Simulation summary

Within GGA-PBEsol, Nb5Ir [C2/m, #12] is found to have a ΔH_f of -0.25 eV atom⁻¹.